Computed values

At the DFT-LDA level, a neutral As vacancy in In4AsP3 [P-43m] (32-atom cell) (remark: doubtful) shows a total magnetic moment per cell of 0.075 μB and a largest atomic spin magnetic moment of 0.008 μB.

At the DFT (PBEsol) level, the (11-20) surface of Pb4SnSe5 [R-3m] (8.6 Å film) shows an ionization potential (IP) of 4.54 eV.

At the SevenNet-0 (machine-learned potential) level, Zn2SiO4 [No. 55] shows a minimum optical phonon frequency ω_min at the Γ point (imaginary modes negative) of 47.64 cm-1.

According to r2SCAN meta-GGA, a (0001)-oriented surface of Mn3Pt [No. 194] (7.9 Å thick film) (remark: doubtful) has a WF of 5.31 eV.

At the MACE-MPA-0 (machine-learned potential) level, the (100) surface of SnGeO4 [I-4m2] (5.8 Å film) shows a surface energy γ of 0.75 J m⁻².

According to LAK, a (010)-oriented surface of marcasite-type RuSb2 (16.7 Å thick film) has a WF of 4.66 eV.

At the DFT (PBEsol) level, neutral Sc on the Al site (Sc_Al) in ScAlO3 [No. 161] (40-atom host supercell) shows a calculated widest gap in the density of states around EF of 4.460 eV and a calculated HOMO-LUMO energy gap ΔEHL of 4.460 eV.

According to revPBE+D3(BJ), a neutral Ba vacancy in cubic BaSnO3 [Pm-3m] (40-atom cell, from the pure elements) has a formation energy E_f of 9.83 eV.

At the DFT (PBEsol) level, Ga2AlAs2Sb [Imm2] shows a lattice parameter a of 4.122 Å, a unit-cell edge length b of 4.122 Å and a c-axis lattice parameter of 17.43 Å.

At the HSEsol level, a (11-20) film of LuScSbBi (≈9 Å thick, Bi → P substitution at the outermost Bi sites) shows a calculated Eg of 0.64 eV.

According to DFT (PBE), a (010)-oriented surface of Pb2SnS3 [No. 11] (4.2 Å thick film) has an EA of 3.18 eV.

At the DFT-LDA level, a sheet of CdCl2-type CdBr2 [No. 166] (1 layer thick) shows an EA of 4.00 eV.

According to rVV10, a sheet of 2H-WTe2 [No. 194] (4 layers thick) (remark: doubtful) has a mh* (harmonic average over directions) of 0.413 mₑ.

According to non-SCC DFTB+LJ (tight binding), the (110) surface of BN [F-43m] (3.8 Å film) has a surface energy γ of 1.96 J m⁻².

According to PET-MAD-S 1.6 (machine-learned potential), a neutral Si monovacancy (V_Si) in GeSiS4 [No. 82] (pure-element reservoirs, 30-atom supercell) has a formation energy E_f of 4.00 eV.

At the RPBE level, a neutral O monovacancy (V_O) (site 2 of 4) in LaAlTa2O8 [No. 5] (36-atom host supercell) shows a calculated widest gap in the density of states around EF of 2.499 eV and a calculated HOMO-LUMO energy gap ΔEHL of 1.103 eV.